First-principles data

CuZn(SeO3)2 (space group P21/c, No. 14) was studied in r2SCAN meta-GGA, where its electron effective mass along b equals 5.3 m_e, its effective electron mass at 7° to the ab-plane normal equals 6.0 m_e and its electron effective mass at 7° from the a axis equals 12 m_e.
Within r2SCAN meta-GGA, K2SbF5 (space group Cmcm, No. 63) is found to have an electron effective mass along [001] of 0.90 m_e, an electron effective mass along a of 1.4 m_e and an electron effective mass along b of 1.8 m_e.
Bi6CoO8(SO4)2 (space group C2, No. 5) was studied in r²SCAN+U, where its conduction-band effective mass normal to the (001) plane equals 0.47 m_e, its electron effective mass along b equals 0.50 m_e and its electron effective mass along a equals 4.5 m_e.
Within r2SCAN meta-GGA, Sn(AsO4)F (space group Pnma, No. 62) is found to have an electron effective mass along b of 0.31 m_e, an electron effective mass along [001] of 0.43 m_e and an electron effective mass along a of 0.44 m_e.
K6Ti2O7 (space group P21/c, No. 14) was studied in r2SCAN meta-GGA, where its conduction-band effective mass 24° off the bc-plane normal equals 0.58 m_e, its electron effective mass along b equals 0.59 m_e and its electron m* at 4° relative to [10−1] equals 0.66 m_e.
BaCuSiTe3 (space group Pc) was studied in r²SCAN+rVV10, where its electron effective mass at 20° from the a axis equals 0.44 m_e, its effective electron mass at 20° to the ab-plane normal equals 1.7 m_e and its electron effective mass along b equals 5.8 m_e.
Within r²SCAN+rVV10, CsSnAsBr6 (space group P312) is found to have an effective mass of electrons in the (001) plane of 0.87 m_e and an electron effective mass along [001] of 1.6 m_e.
Within r²SCAN+U, Na2CoPd2O6 (space group C2/m, No. 12) is found to have an electron effective mass along b of 1.5 m_e, an electron effective mass at 13° from the a axis of 1.7 m_e and an effective electron mass at 13° to the ab-plane normal of 3.6 m_e.
Within r²SCAN+U, RbFePaO5 (space group C2/c, No. 15) is found to have an electron effective mass at 14° from the a axis of 0.81 m_e, an electron effective mass along b of 0.85 m_e and an effective electron mass at 14° to the ab-plane normal of 1.8 m_e.
Within r2SCAN meta-GGA, La2Al4O9 (space group Pbam, No. 55) is found to have an electron effective mass along [001] of 3.3 m_e, an electron effective mass along b of 4.7 m_e and an electron effective mass along a of 8.2 m_e.
Cs2Na3Br5 (space group C2/m, No. 12) was studied in r²SCAN+rVV10, where its electron effective mass along b equals 0.36 m_e, its electron effective mass at 7° from the a axis equals 0.37 m_e and its effective electron mass at 7° to the ab-plane normal equals 0.38 m_e.
Within r2SCAN meta-GGA, Ca2(SO3)(SO4) (space group P-1, No. 2) is found to have an electron m* at 27° relative to [111] of 1.5 m_e, an electron m* at 27° relative to [10−1] of 1.9 m_e and an electron m* at 10° relative to [1−11] of 4.1 m_e.
Na2PuSnCl8 (space group P2/m, No. 10) was studied in r²SCAN+rVV10, where its electron effective mass along b equals 2.5 m_e and its electron m* at 3° relative to [101] equals 2.9 m_e.
CaHClF2 (space group P21/m, No. 11) was studied in r2SCAN meta-GGA, where its electron effective mass along b equals 0.90 m_e, its electron effective mass at 7° from the a axis equals 0.95 m_e and its effective electron mass at 7° to the ab-plane normal equals 1.3 m_e.
Within r²SCAN+rVV10, RbNaCe2S4 (space group Imma) is found to have an electron effective mass along a of 0.90 m_e, an electron effective mass along b of 1.1 m_e and an electron effective mass along [001] of 1.1 m_e.
Within r2SCAN meta-GGA, Cu3AsS3 (space group C2/c) is found to have a m_e* at 19° from c of 0.41 m_e, an electron effective mass along b of 0.62 m_e and a conduction-band effective mass 19° off the bc-plane normal of 1.5 m_e.